DFT results

RuIrCo<sub>4</sub> intermetallic (Amm2), (010) surface plane, 5.2-Å-thick slab by r²SCAN -> mean density of states in a window of roughly ±0.2 eV centred on E<sub>F</sub> 0.965 states/eV per atom, spin polarization P close to the Fermi level -38.35 %, maximum atom-resolved spin moment 2.098 μ_B
Te<sub>2</sub>SeO<sub>7</sub>, Bi<sub>Te</sub> defect in a sheet, substituted fraction x = 1/8 by r²SCAN -> electron affinity 8.0 eV